r²SCAN on PBEsol geometries run on W in Im3̄m, cubic, randomly distributed Ir_W substitutional defects, defect-to-lattice-site ratio 3.0:100 finished: approximate percentage of the projected density of states at E_F on W atoms = 92 %, approximate percentage of the projected density of states at E_F on Ir atoms = 8 %
r²SCAN on PBEsol geometries run on Si₂Ti in Fddd, orthorhombic, randomly distributed Cl_Si substitutional defects, Si-site fraction 9%, overall site fraction 6.2/100 finished: approximate percentage of the projected density of states at E_F on Ti atoms = 79 %, approximate percentage of the projected density of states at E_F on Si atoms = 18 %, approximate percentage of the projected density of states at E_F on Cl atoms = 3 %